DFT results

| Compound | Case | Method | Remark | Result |
|---|---|---|---|---|
| NaCl-type MgO with 4 Al on Mg sites and 2 vacant Mg sites in 16 formula units | most stable configuration found, cell and ions fully relaxed, C2/m symmetry | r2SCAN+rVV10 | not checked against measurements | average length of the bonds to aluminum 1.922 Å; shortest Al–X bond (X = any bonded atom) 1.793 Å; ECN of Al 5.5; largest aluminum shift from the ideal position 0.05 Å; average length of the bonds to magnesium 2.066 Å; shortest Mg–X bond (X = any bonded atom) 1.943 Å |
| Al/Ta co-substituted Hf0.5Zr0.5O2 (monoclinic, P21/c) with cation fractions of 6.25% and 6.25%, respectively | in-plane lattice fixed to the polar phase's (001) plane at +2% biaxial strain, most stable orientation of this phase, one Hf14Zr14Al2Ta2O64 special quasirandom structure | r2SCAN+rVV10 | - | average bond distance of Al to its bonded neighbors 1.942 Å; average bond distance of Hf to its bonded neighbors 2.122 Å |